Calculated properties

Compound & Symmetry & Case & Functional & Remark & Result \\
\hline
W₂Mo₂S₅Te₃ & P3m1 & scandium substitutional on tungsten (ScW) (next to 6 S), on 1 of 6 sublattice sites & HSEsol & doubtful & net spin magnetization integrated over the cell 0.000 μB; maximum local spin moment 0.001 μB \\
LaTaSi₃ & P6₃/mmc & (112̄0) surface, slab thickness = 6.2 Å & DFT-r2SCAN & - & workfunction 4.5 eV \\